CuNiGeS4 [Imma, No. 74] by HSE06 => computed electronic band gap 0.00 eV
cesium rubidium cadmium hydride CsRb2CdH5 [I4/mcm, No. 140] by r²SCAN => computed electronic band gap 3.19 eV
Ag2AuBi [Cmcm] by HSE06 => computed electronic band gap 0.00 eV
WCo2Rh [Cmcm] by r²SCAN => computed electronic band gap 0.00 eV